Simulation summary

θ-aluminum oxide in C2/m, monoclinic, indium hopping between interstitial positions, path: the lowest for long-range travel along one line, charge +1 by DFT-PBEsol (remark: a rival form or path lies close; not checked against measurements) -> migration volume ΔV<sub>m</sub> = ∂E<sub>m</sub>/∂P -5.7 Å3, dE_m/dε for in-plane biaxial strain, (001) plane (ε > 0 in tension) 8 meV/%, change in migration barrier per unit tensile strain, uniaxial stress along [100] 17 meV/%
hexagonal lanthana in P-3m1, trigonal, zirconium hopping between interstitial positions, path: the lowest for long-range travel within one plane, charge +2 by hybrid DFT (HSE06) (remark: a rival form or path lies close; not checked against measurements) -> migration volume ΔV<sub>m</sub> = ∂E<sub>m</sub>/∂P 22.3 Å3
quartz-type germania, arsenic hopping between interstitial positions, path: the lowest for long-range travel, charge -1 by DFT-PBEsol (remark: a rival form or path lies close; not checked against measurements) -> migration volume ΔV<sub>m</sub> = ∂E<sub>m</sub>/∂P 7.0 Å3, dE_m/dε for in-plane biaxial strain, (001) plane (ε > 0 in tension) -39 meV/%, minimum strain derivative of the migration barrier over orientations, uniaxial stress along [100] (tensile strain positive) -62 meV/%, highest change in migration barrier per unit tensile strain over all orientations, uniaxial stress along [100] 14 meV/%
magnesium oxide in Fm-3m, cubic, iron hopping between interstitial positions, path: the lowest for long-range travel, charge 0 by DFT (r2SCAN) (remark: a rival form or path lies close; not checked against measurements) -> migration volume ΔV<sub>m</sub> = ∂E<sub>m</sub>/∂P -1.1 Å3
rutile tin dioxide in P4<sub>2</sub>/mnm, tetragonal, germanium–vacancy pair moving on the tin sublattice, path: the lowest for long-range travel, charge -4 by hybrid DFT (HSE06) (remark: depends on the cell's size; a rival form or path lies close; not checked against measurements) -> migration volume ΔV<sub>m</sub> = ∂E<sub>m</sub>/∂P 11.5 Å3, dE_m/dε for in-plane biaxial strain, (001) plane (ε > 0 in tension) -244 meV/%, minimum strain derivative of the migration barrier over orientations, uniaxial stress along [100] (tensile strain positive) -55 meV/%, highest change in migration barrier per unit tensile strain over all orientations, uniaxial stress along [100] -47 meV/%
zinc blende indium phosphide in F-43m, cubic, iron–vacancy pair moving on the indium sublattice, path: the lowest for long-range travel, charge -3 by hybrid DFT (HSE06) (remark: a rival form or path lies close; the same calculation in r2SCAN missed its lab check) -> migration volume ΔV<sub>m</sub> = ∂E<sub>m</sub>/∂P -3.2 Å3, strain derivative of the migration barrier for biaxial strain in the (001) plane (tensile positive), minimum over orientations -38 meV/%, dE_m/dε for in-plane biaxial strain, (001) plane (ε > 0 in tension, max. over orientations) 98 meV/%, minimum strain derivative of the migration barrier over orientations, uniaxial stress along [110] (tensile strain positive) -27 meV/%, highest change in migration barrier per unit tensile strain over all orientations, uniaxial stress along [110] 61 meV/%